Simulation summary

When the (112̄0) Al₂O₃ surface [No. 148] (film 9.7 angstroms in thickness) is calculated with PBE+D3(BJ), the ionization energy is 7.35 eV.